Calculated properties

Al3V4 (space group I4/mmm, tetragonal) by r2SCAN => phonon energy at which the cumulative resistivity at 77 K reaches 50% of its total 22 meV
Ru3Ta (space group Pm-3m, cubic) by PBEsol with spin–orbit coupling => phonon energy at which the cumulative resistivity at 77 K reaches 50% of its total 15 meV